Calculated properties

| formula | space group | case | functional | remark | result |
|---|---|---|---|---|---|
| YIr2Si2 | I4/mmm | - | DFT-PBEsol | not checked against measurements | product ρλ of resistivity and mean free path (constant mean free path, along a) 20.0 ×10⁻¹⁶ Ω m²; product ρλ of resistivity and mean free path (constant mean free path, along c) 11.5 ×10⁻¹⁶ Ω m²; product ρλ of resistivity and mean free path (constant mean free path, averaged over directions) 16.0 ×10⁻¹⁶ Ω m² |
| monoclinic Sr3Ge2N2 | P2_1/m, No. 11 | crystal structure from r2SCAN, cell edges b, a, c in order of increasing length | DFT-PBEsol | - | product ρλ of resistivity and mean free path (constant mean free path, from the conductivity's mean over directions) 50.7 ×10⁻¹⁶ Ω m² |